formula	case	functional	remark	Fermi-contact hyperfine coupling a for silicon-29 [MHz]	anisotropic ²⁹Si hyperfine constant b (A∥ = a + 2b) [MHz]
Si (elemental silicon)	silicon interstitial (Si_i), charge -1, spin 1/2, about C2v symmetry, nucleus: Si with 4 Si at 2.29 to 2.46 Å, part of the defect and with the most spin, mean of 2 alike	r2SCAN on HSE06 geometries	probably depends on the cell's size; sensitive to the k-mesh; the isotropic part lacks core polarization	-26.4	-16.8